Ni3PtZn4 (P4/mmm, No. 123)
functional: r2SCAN
ρ(300 K): 4.0 uOhm cm

Er2Cu2In (P4/mbm, No. 127)
functional: anisotropic Eliashberg theory in r²SCAN
anisotropic Migdal–Eliashberg critical temperature Tc calculated with r²SCAN: 1.4 K